Calculated properties

low-cristobalite SiO2(101) (single-silanol coverage: 4.9 nm⁻²), band of the C-H stretch of CH3 bonded to N (one mode per cell) at the reacting site after the step Hf-O-H* + SiH(NMe2)3 → Hf-O-SiH(NMe2)2* + HNMe2 (earlier: HfCl4 binds at O-H and loses Cl as HCl, then H2O replaces the grafted group's Cl with OH, releasing HCl (three times)), 1.6 nm² cell; PBEsol (remark: the product may have lower forms); average interatomic distance in the bonds that stretch 1.107 Å